## In2AlSb3 [P3m1, #156]
LMBJ results
calculated band gap: 0.71 eV

## Cd6S3Se2Te [P3m1, #156]
HSE06 hybrid DFT results
average electron effective mass: 0.13 m0

## β-gallium mononitride
HSE06 hybrid DFT results
calculated band gap: 3.00 eV
lab value: band gap 3.28 eV (zincblende)

## ordered AlP0.5As0.5 [P3m1, #156]
PET-OMat-S (machine-learned potential) results
wavenumber of the lowest-lying optical phonon at the Brillouin zone centre (negative if imaginary): 48.82 1/cm